First-principles data

At the r2SCAN+rVV10 level, MgIn12Bi6 (R-3m) shows a mean Bader basin volume (Mg) of 7.8 Å³, a mean Bader basin volume (In) of 26.7 Å³ and a mean Bader basin volume (Bi) of 35.5 Å³.